With r2SCAN ΔSCF, we obtain for a Zn monovacancy next to In-site W in monoclinic IGZO (InGaZnO₄) (space group P2/m, monoclinic) (Ga and Zn ordered in rows, charge +1, on the In site with 6 O at 2.17 to 2.23 Å, atom: W with 7 O at 1.82 to 2.39 Å, part of the defect) (remark: such values missed their lab check, which had only other elements) a W 4f initial-state CLS vs. W_Ga (q = +3) of -0.65 eV.